Computed values

When triclinic MoBrCl3 [P-1] is calculated with HSE06, the calculated band gap is 1.2 eV.
We ran HSE06 on monoclinic gallium hafnium bromide Ga3HfBr7 [Cm] and found that its calculated band gap is 3.1 eV.
We ran HSE06 on Ba6Si2O [P21/c] and found that its calculated band gap is 0.3 eV.
When triclinic yttrium iridium oxide Y11Ir5O28 [P1] is calculated with HSE06, the calculated band gap is 0.3 eV.
We ran HSE06 on tetragonal magnesium copper silicide MgCu6Si2 [P4/mmm] and found that its calculated band gap is 0.0 eV.
We ran HSE06 on triclinic lithium cadmium chromium chloride Li2CdCrCl6 [P1] and found that its calculated band gap is 3.2 eV.
When LaNiRhGe2 [I-4m2] is calculated with HSE06, the calculated band gap is 0.0 eV.
We ran r2SCAN on cubic Ti6PtBi intermetallic [Pm-3] and found that its calculated band gap is 0.0 eV.